Task: estimate the HSE06 result for the (101) surface of Cd2GeSe4 (I-42m) (10.5 Å film).
Answer: ionisation energy 6.43 eV

Q: What does r2SCAN give for the (110) surface of cubic BaF2 (Fm-3m) (6.5 Å film)?
A: The ionisation energy is 6.52 eV.